Crystal; Space group; Functional; Effective mass of electrons [m_0]
BaAgRhF6; P312; r2SCAN meta-GGA; 6.10